Computed values

Within rev-vdW-DF2, the reaction TaF5* → TaF4* + F* on Si-terminated TaSi2(10-12) precovered with 3.9 N(CH3)2 per nm² (1.53 nm² cell) (remark: the layer rearranges into a higher form than its reference, and a lower one may exist) is found to have a Ta-F distance in the transition state (breaking bond) of 2.67 Å, a magnitude of the transition state's imaginary frequency (rigid slab) of 69 cm-1, a net Bader charge on the adsorbate in the transition state of -1.63 e and a zero-point correction to the forward barrier of 0.00 eV.
Within rev-vdW-DF2, the reaction TaF<sub>5</sub>* → TaF<sub>4</sub>* + F* on Al-terminated Al<sub>3</sub>Ta(110) precovered with 5.0 C<sub>2</sub>H<sub>5</sub> per nm² (surface cell area 1.4 nm²) (remark: the layer rearranges into a higher form than its reference, and a lower one may exist) is found to have a Ta-F distance in the transition state (breaking bond) of 2.59 Å, a magnitude of the transition state's imaginary frequency (rigid slab) of 65 cm-1, a net Bader charge on the adsorbate in the transition state of -2.22 e and a zero-point correction to the forward barrier of -0.01 eV.